Computed values

When the (001) surface of Ti2Au (space group I4/mmm) (11.1 Å film) is calculated with r2SCAN, the mean distance to the nearest neighbour is 2.817 Å, the distance between the film's outermost nuclei is 9.249 Å and the shortest distance between two atoms is 2.796 Å.

When Cd1 Hg2 Se3 Te1 Zn1 (space group Cm) is calculated with Stillinger-Weber (force field), the transverse speed of sound in a polycrystal is 1.811 km/s and the elastic Debye temperature is 198.7 K.

When Cu19 Pd1 (space group P4/mmm) is calculated with LDA, the density of states within about 0.4 eV of the Fermi level is 0.304 states/eV per atom.

When substitutional As on the Ga site in MAX-phase Nb$_2$GaC (1 of 8 replaced) is calculated with r2SCAN, the density of states within about 0.4 eV of the Fermi level is 0.418 states/eV per atom.

When the (010) surface of RbCo3O6 (space group C2/m) (12.6 Å film) is calculated with HSE06 (remark: doubtful), the work function is 5.77 eV.

When Hf6 La7 Y1 (space group Amm2) is calculated with HSE06, the density of states within about 0.4 eV of the Fermi level is 1.013 states/eV per atom and the energy of mixing from Y4Hf3 and La4Hf3 in the I4/mmm structure is -3.141 meV/atom.

We ran PBEsol on the (110) surface of YSc4 (space group I4/m) (5.2 Å film) and found that its theoretical band gap is 0.00 eV.

We ran optB86b-vdW on Ga2 Hg1 Se2 Te2 (space group C2) and found that its theoretical band gap is 0.63 eV.

When a neutral vacancy on the Se sublattice in Ge1 Sc2 Se1 (space group R$\bar{3}$m) (28-site supercell, all Δμ = 0 relative to the elemental phases) is calculated with r2SCAN, the formation energy is 4.69 eV.

We ran HSE06 on the (11$\bar{2}$0) face of Cd1 Hg1 S1 Se1 (space group P3m1) (slab thickness = 10.6 Å) and found that its theoretical smallest direct gap is 1.800 eV.

When a neutral vacancy on the S sublattice in In1 N2 S1 Ti4 (space group P$\bar{6}$m2) (supercell size: 32 atoms) is calculated with MS-PBEl, the density of states within about 0.4 eV of the Fermi level is 0.548 states/eV per atom.

We ran LDA on the (110) face of Cr1 Rh1 (space group P4/mmm) (slab thickness = 7.4 Å) (remark: doubtful) and found that its net magnetic moment is 0.44 μB/atom.